Simulation summary

At the PBE+D3(BJ) level, KBiO$_2$ [R$\bar{3}$m] shows a hole effective mass m$_h$* harmonically averaged over directions of 2.103 m_0, a polycrystalline shear modulus in the Voigt-Reuss-Hill approximation of 40.17 GPa, a Hill-averaged Young's modulus of 101.5 GPa, a second-order elastic constant C$_{11}$ of 140.8 GPa and a second-order elastic constant C$_{12}$ of 47.12 GPa.

At the DFT (LDA) level, Sc$_2$AlN$_3$ [Immm] shows a hole effective mass m$_h$* harmonically averaged over directions of 0.394 m_0.